Calculations on W4Mo3 [I4/mmm] with MACE-MPA-0 (machine-learned potential) yield a formation energy of 0.00 eV/atom.

With MACE-MPA-0 (machine-learned potential), we obtain for AsSb [#12] (remark: doubtful: it includes the strain energy of another functional's geometry) a formation energy of 0.02 eV/atom.

With r2SCAN, we obtain for Pb3SeTe2 [#139] an optical transition energy (median) of 2.424 eV.

With PBEsol, we obtain for IrNiSr2 [#160] a formation energy of -0.15 eV/atom.

With r2SCAN, we obtain for SrAu2P2 [I4/mmm] (on the lattice of SrNi2P2) an average nearest-neighbour interatomic distance of 2.503 angstrom and an Au-site bond length averaged over the 4 nearest neighbours of 2.567 angstrom.

With TPSSh, we obtain for CdLi2O4Pb [#10] a computed minimum direct energy gap of 1.657 eV.

With HSE06, we obtain for ScCuS2O8 [C2/m] a computed bandgap energy of 4.21 eV.

With HSE06, we obtain for AgScZn4 [#186] a volume per atom of 16.4 A^3/atom.

Calculations on BaAuP [I-4m2] with AM05 yield a computed bandgap energy of 0.00 eV.

Calculations on Al8NiPd7 [#8] with PET-OMat-S (machine-learned potential) yield a formation energy of -0.68 eV/atom.

Calculations on WAl5 [R32] with HSE06 yield a volume per atom of 15.2 A^3/atom.

Calculations on Cu7W6 [#166] with HSEsol yield a computed bandgap energy of 0.00 eV.

With PBEsol+SOC, we obtain for CrPd2 [Fmmm] a total magnetic moment per atom of 0.00 Bohr magnetons per atom.

Calculations on Zn7CuO8 [P4/mmm] with r2SCAN yield an elastic stiffness constant C13 of 164.6 GPa, an elastic stiffness constant C33 of 269.1 GPa, an elastic stiffness constant C44 of 92.11 GPa, a polycrystalline Poisson's ratio ν (Hill average) of 0.339, an aggregate compressional wave velocity VP of 6.424 km s⁻¹ and a transverse wave speed cT in a polycrystalline solid of 3.170 km s⁻¹.

Calculations on TlGaSSe [P63mc] (+1.2% uniaxial strain along [11-20]) with HSE06+D3 yield an a-axis lattice constant of 3.825 angstrom, a unit cell dimension c of 16.48 angstrom, a crystal density of 6.078 g/cc, an average nearest-neighbour interatomic distance of 2.514 angstrom, a minimum first-shell distance around Ga of 2.392 angstrom and a longest Ga–X distance (X = first-shell neighbor) of 2.619 angstrom.

Calculations on Al3Se2S [C2/m] (C2/m order) with HSE06 (remark: doubtful: it includes the strain energy of another functional's geometry) yield a formation energy of -0.46 eV/atom.

With PBEsol, we obtain for Pb2NiO3F [P4/nmm] a total magnetic moment per atom of 0.02 Bohr magnetons per atom.

Calculations on NpCuPO [P4/nmm] (+1.6% uniaxial strain along [001]) with PBEsol yield an average Poisson strain of -0.471 %.

Calculations on Cl3FeRb [#221] with MS1 yield a volume per atom of 24.7 A^3/atom.

With PET-MAD-S 1.6+D3(BJ) (machine-learned potential), we obtain for CsNa2TaSe4 [I-42m] a formation energy of -1.24 eV/atom.

With PBEsol, we obtain for Ag2S3Ti [#36] a volume per atom of 20.8 A^3/atom.

With r2SCAN, we obtain for MgSc4Se8Zn [#216] (biaxial ε∥ = +1%, (001) plane) a crystal density of 4.351 g/cc, an average nearest-neighbour interatomic distance of 2.572 angstrom, a minimum first-shell distance around Se of 2.498 angstrom, a longest Se–X distance (X = first-shell neighbor) of 2.737 angstrom and a strain perpendicular to the (001) plane of -1.223 %.

With r2SCAN, we obtain for Al2AsIn3Sb4 [#5] a volume per atom of 31.2 A^3/atom.

With PBEsol, we obtain for CdHgMg4Se6 [#1] (remark: doubtful) a harmonic mean of the directional hole effective masses of 0.376 mₑ.

Calculations on As4CdGe2Zn [#82] (+0.8% strain applied along the [001] axis) with HSE06 yield a computed bandgap energy of 0.72 eV.

Calculations on AgAlCd2Se4 [#1] (P1 configuration, 50% heteroatomic pairs) with HSEsol yield a computed bandgap energy of 1.04 eV.

With PBEsol, we obtain for AlCuF6Rb [#149] a volume per atom of 15.5 A^3/atom.

With HSE06+D3, we obtain for Pt2Se6Zr [#12] an a-axis lattice constant of 14.03 angstrom, a unit-cell edge length b of 3.721 angstrom, a unit cell dimension c of 8.219 angstrom, a crystal density of 7.693 g/cc, an average nearest-neighbour interatomic distance of 2.524 angstrom and a β (conventional cell) of 106.0 deg.

With PET-OMat-S (machine-learned potential), we obtain for Ti3Cu2Al [P4/mmm] a Voigt–Reuss–Hill shear modulus of 43.23 GPa, a Hill-averaged Young's modulus of 115.5 GPa, an elastic stiffness constant C11 of 140.1 GPa, an elastic stiffness constant C12 of 102.1 GPa, an elastic stiffness constant C13 of 103.5 GPa and an elastic stiffness constant C33 of 155.3 GPa.

With r2SCAN, we obtain for Ti2SiWC4 [P3m1] a crystal density of 5.975 g/cc, an average nearest-neighbour interatomic distance of 1.970 angstrom, an a-axis lattice constant of 3.228 angstrom, a unit cell dimension c of 21.91 angstrom and a W-site bond length averaged over the 4 nearest neighbours of 2.033 angstrom.

With r²SCAN+D3(BJ), we obtain for SeTe5Zr3 [#156] a density of states within about 0.2 eV of the Fermi energy of 0.204 states/eV per atom.

With vdW-DF-cx, we obtain for Cl2ORu [#71] (at 2 GPa) a density of states within about 0.2 eV of the Fermi energy of 0.245 states/eV per atom and a mean Fermi velocity ⟨vF⟩ of 7.173 10⁵ m/s.